First-principles data

r2SCAN meta-GGA predicts that Ga on Zn's site next to a vacancy of Zn in wurtzite ZnO (space group P63mc) (charge -1) (remark: such values missed their lab check) has an initial-state O 1s binding-energy shift from the perfect crystal (one atom 1.3 Å from the defect's centre) of -0.80 eV, an initial-state O 1s binding-energy shift from the perfect crystal (one atom 2.1 Å from the defect's centre) of 0.21 eV, an initial-state O 1s binding-energy shift from the perfect crystal (mean over 2 atoms 2.7 Å from the defect's centre) of -1.52 eV, an initial-state O 1s binding-energy shift from the perfect crystal (mean over 2 atoms 3.1 Å from the defect's centre) of 0.24 eV and an initial-state O 1s binding-energy shift from the perfect crystal (one atom 3.7 Å from the defect's centre) of -1.51 eV. HSE06 hybrid DFT predicts that an O vacancy holding one H in amorphous In-Ga oxide (In:Ga = 1:1) (mean over 8 sites with 1 In + 2 Ga around the site, Fermi level at the conduction band minimum, against ½O2 and ½H2) (remark: a learned potential made the glass; not checked against measurements) has a formation energy (charge +1) of 3.23 eV. RPBE//rev-vdW-DF2 gives CCHCCHO(a) → CCHCCO(a) + H(a) on the Ru(10-15) facet (remark: not checked against measurements) a reaction energy (each species adsorbed separately) of 0.10 eV. r2SCAN+rVV10 gives the m-HfO2(-111)-supported Ni_6 cluster (bare support) (lowest-lying isomer found, unreacted with the support) (remark: this method missed its lab check) an energy per atom relative to the bulk metal of 1.47 eV, a binding energy per atom against free atoms (positive if bound) of 3.38 eV, an energy to split into adsorbed clusters of 4 and 2 atoms of 1.73 eV and an energy to split into adsorbed clusters of 3 and 3 atoms of 1.91 eV. rev-vdW-DF2 predicts that the reaction Mo((CH3)3CN)(NH2)* → Mo((CH3)3CN)* + NH2* on Mo/N-terminated β-Mo2N(001) (remark: this method missed its lab check; the program warned about an electronic state) has an activation barrier from the adsorbed reactant of 1.35 eV. rev-vdW-DF2//r2SCAN+rVV10 gives the reaction Mo(NtBu)2(NMe2)2 → Mo(NtBu)(NMe2)2* + NtBu* (Mo(NtBu)2(NMe2)2 = bis(tert-butylimido)bis(dimethylamido)molybdenum) at a full inhibitor layer of butanal (bound by butanal → C4H7O* + ½ H2; 4.0 per nm²) on bare tungsten(110) (1.48 nm² supercell) (remark: not checked against measurements; from a constrained structure, not a true saddle; its electronic state is in doubt) a transition-state energy (relative to the separated reactants) of 6.29 eV, an activation barrier (from the adsorbed state) of 6.85 eV and a shift of the transition-state energy by the inhibitor (inhibited less uninhibited surface, each at its best site) of 10.75 eV. optB88-vdW//rev-vdW-DF2 predicts that the reaction Mo(N(CH3)2)4* + H* → Mo(N(CH3)2)3* + HN(CH3)2* on Mo(110) precovered with 11.4 H per nm² (surface cell area 1.75 nm²) (remark: the same calculation in rev-vdW-DF2 missed its lab check on clean surfaces' barriers) has an activation barrier from the separately adsorbed reactants of 1.44 eV. HSE06 ΔSCF on r2SCAN+rVV10 geometries gives a C atom (in a molecule with no bond to the surface; bonded to 2 C; one of 2 alike) of intact adsorbed 3-hexyne on amorphous SiO2 with a surface OH density of 4.1 nm⁻² (at a coverage of 0.69/nm²) (remark: not checked against measurements; one small patch, and a learned potential made the glass; the surface is metastable, as it has a lower form) a core-level C 1s binding-energy shift (relative to C bonded to 2 C in gaseous hexyne) of 0.58 eV. scalar-relativistic r2SCAN predicts that an isolated Si⁰–Si⁰ atom pair (lowest-energy electronic state found) has an energy of the next electron configuration found above the lowest (0.125 Å apart) of 0.98 eV, an energy of the next electron configuration found above the lowest (0.3 Å apart) of 0.78 eV, an energy of the next electron configuration found above the lowest (0.35 Å apart) of 0.11 eV, an energy of the next electron configuration found above the lowest (0.4 Å apart) of 0.13 eV, an energy of the next electron configuration found above the lowest (0.45 Å apart) of 0.04 eV and an energy of the next electron configuration found above the lowest (1.6 Å apart) of 0.63 eV. r2SCAN on HSE06 geometries predicts that a copper-on-zirconium substitution in monoclinic zirconium(IV) oxide (charge +2, spin 3/2, about C1 symmetry, nucleus: O with 3 Zr at 2.09 to 2.16 Å, 3.93 Å from the atom with the most spin) (remark: a lower, rearranged state exists; the ground state is unsure) has a net spin on the atom (in its Voronoi cell) of 0.080 electrons. RPBE-D3//r2SCAN+rVV10 predicts that Cl2 adsorbed on the clean Cu2O(111) surface (coverage 0.81 per nm², reacted: split into 2 × Cl (on Cu), 1 Cl-Cl bond opened) (remark: not checked against measurements; the gap nearly closes, so it's sensitive to the cell and method; distant slab atoms move, so it may depend on the cell's size; the surface is metastable, as it has a lower form) has a reactive adsorption energy from the gas (negative if exothermic) of -3.77 eV. DFT-LDA gives rutile TiO2 with 1 Er for Ti and 1 F for O in 8 formula units (lowest arrangement found, stress-free, space group Cm, the ideal rutile cell's axes a ≤ b) (remark: not checked against measurements) a lattice constant a of 4.624 Å, a lattice constant b of 4.624 Å, a lattice constant c of 2.990 Å, a volume per formula unit of 31.95 Å³ and a largest deviation of a cell angle from 90° of 2.1 degrees. r2SCAN+rVV10 predicts that SiH2(NEt2)2 adsorbed on bare TiN(100) (undissociated, 0.56 molecules/nm²) has a shortest bond from adsorbate N to surface Ti of 2.48 Å, a shortest bond from adsorbate H to surface Ti of 2.00 Å, a shortest bond from adsorbate Si to surface N of 1.76 Å, a largest change in Si-H bond length on adsorption of 0.111 Å, a largest change in Si-N bond length on adsorption of 0.109 Å and a largest change in C-N bond length on adsorption of 0.029 Å. r2SCAN meta-GGA predicts that a Ga atom (neighbours O at 1.84, 1.85, 1.88 and 1.94 Å; nearest metal Ga at 2.75 Å; 2.06 Å from the defect) at an O vacancy (charge +1; the missing O was bonded to 3 Ga; nearest metals Ga at 1.9 Å, Ga at 2.1 Å, Ga at 2.4 Å, Ga at 2.8 Å and Zn at 3.1 Å) in a-Ga-Zn-O (cation ratio Ga:Zn = 2:1) (remark: not checked against measurements; a learned potential made the glass; this method's Ga and In couplings were 30 to 70% too small in two measured radicals; the isotropic part lacks core polarization; this form is never the stable one in HSE06) has an isotropic ⁶⁹Ga hyperfine coupling of 146 MHz, a principal ⁶⁹Ga hyperfine value (smallest in size) of 131 MHz, a principal ⁶⁹Ga hyperfine value (middle in size) of 134 MHz and a principal ⁶⁹Ga hyperfine value (largest in size) of 172 MHz. ωB97M-V//ωB97X-D3(BJ) predicts that gaseous VCl3(SMe) (name: trichloro(methanethiolato)vanadium) has a change in the cation's energy on relaxing from the neutral's geometry of -0.20 eV and a change in the anion's energy on relaxing from the neutral's geometry of -0.50 eV. rev-vdW-DF2 predicts that lone zinc atom on a free-standing one-layer 1H-TaS2 membrane with one missing S atom in the top face (transition-state structure for through-plane migration across the sheet) has a height above the sheet's mid-plane of -0.11 Å, a Bader charge of Zn of 0.06 e, a Hirshfeld moment of Zn of 0.00 μB, a net spin moment of 0 μB, a shortest Zn-S distance of 2.23 Å and a shortest Zn-Ta distance of 2.43 Å.